Computed values

Task: estimate the revPBE+D3(BJ) result for MgCdZn3S5 (11-20) in R3m (slab thickness = 5.8 Å).
Answer: conduction band minimum below the vacuum level 2.92 eV

Q: What does rSCAN give for a free-standing 2D crystal of Sn3SSe3Te2 (remark: doubtful)?
A: The conduction band minimum below the vacuum level is 5.59 eV.

Q: What does WC give for orthorhombic perovskite SrZrO3 (1 0 0) in Pnma (slab thickness = 8.7 Å)?
A: The conduction band minimum below the vacuum level is 2.30 eV.

Task: estimate the HSE06@PBE result for a (1 1 0) slab of hafnon (HfSiO4) (slab thickness = 4.7 Å).
Answer: conduction band minimum below the vacuum level 3.32 eV